First-principles data

compound, system, theory, remark, 0/-1 trap level above the In0.5Ga0.5As valence band edge [eV]
a Ga vacancy near the interface of Al2O3 on As-terminated In0.5Ga0.5As(001), "8.3 Å into the In0.5Ga0.5As from interface 1, the upper As-terminated (001) face of In0.5Ga0.5As against Al2O3, at a site bonded to 4 As", TASK, one site in one model; a metastable level in HSE06; the defect moves or rebonds away from this site; not converged with the cell's size; a broken-symmetry spin state; the same calculation in HSE06 missed its lab check, 0.45